Computed values

Compound & Space group & System & Theory & Formation enthalpy [eV] \\
\hline
VIr3 & I4/mmm, no. 139 & neutral vanadium-on-Ir antisite (site 1 of 2), 32-atom cell, Ir-rich & r²SCAN+SOC & 1.43 \\
TiSiC2 & P3m1 & neutral C vacancy (site 3 of 6), 36-atom cell, from the pure elements & PBEsol & 2.78 \\
baddeleyite-type HfO2 & - & neutral O vacancy (4-fold site), 24-atom cell, Hf-rich & PBE & 0.99 \\
ThGeSe & I4/mmm, no. 139 & neutral H interstitial, 30-atom cell, from the pure elements & SevenNet-0 (machine-learned potential) & -0.02 \\